compound  theory  remark  result
reaction CuI + HN(CH₃)₂ → Cu(N(CH₃)₂) + HI in the gas phase  PW6B95-D3(BJ)//ωB97X-D3(BJ)  the same calculation in ωB97M-V missed its lab check on transition metals' reaction enthalpies  ΔrH(298 K) 193.5 kJ/mol
CC(O)CO(a) → CCO(a) + CO(a) on the iridium (100) surface  optB88-vdW//rev-vdW-DF2  the same calculation in rev-vdW-DF2 missed its lab check  activation energy (Ea) relative to the adsorbed reactant state 0.14 eV